Computed values

Compound & System & Theory & Remark & Shift of the electron barrier (positive if the effective work function rises) [eV] \\
\hline
interstitial N in a stack of amorphous HfO2 between TiN(111) electrodes with 5.2 more O per nm² & 1.6 Å from the electrode's outer plane at interface 1, 8.6×10¹³ per cm² & PBEsol & one site in one model; the defect moves or rebonds away from this site; includes a wider rearrangement of the stack; the oxide holds a little charge at the Fermi level; only its sign was checked against measurements & -0.07 \\
O_N substitution in the TiN(001)/amorphous ZrO2/TiN(001) sandwich containing 5.2 extra O per nm² & at interface 1, in the electrode monolayer next to the oxide, with 5 Ti–defect bonds, 8.6×10¹³ cm⁻² & r2SCAN & one site in one model; only its sign was checked against measurements & -0.03 \\
C-for-N substitution in a metal-insulator-metal structure (TiN(111) electrodes, orthorhombic Hf0.5Zr0.5O2, 5.6 excess O per nm²) & 6-fold Ti-coordinated site in the electrode, 1.1 Å from interface 1, 6.3×10¹³ cm⁻² & HSE06 & one site in one model; run without spin; only its sign was checked against measurements & 0.00 \\